1. NbCuGe (Pnma): DFT-r2SCAN volume 14.7 Å³ per atom
2. Ta₃C₂ (P-3m1): DFT-r2SCAN volume 12.8 Å³ per atom
3. ZnGaPS (R3m): optB86b-vdW volume 20.2 Å³ per atom
4. Sc₄Ga₃Ge (Imm2): DFT-r2SCAN volume 19.6 Å³ per atom